{"formula": "α-cristobalite SiO2(101) with 4.9 × 10¹⁴ F atoms per cm²", "case": "ligand transfer F* + PCl3 → Cl* + PFCl2, which hands Cl to a top Si atom (originally bonded to 3 O and 1 F), periodic surface cell, 1.63 nm² in area", "xc": "HSE06-D3(BJ)//r2SCAN+rVV10", "remark": "r2SCAN+rVV10 missed its lab check on barriers", "activation barrier (from the adsorbed state) [eV]": 2.28, "transition-state energy (relative to the separated reactants) [eV]": 1.89, "reverse barrier (from the adsorbed products) [eV]": 1.95, "overall barrier (largest rise from any state to a later one, desorption included) [eV]": 2.28}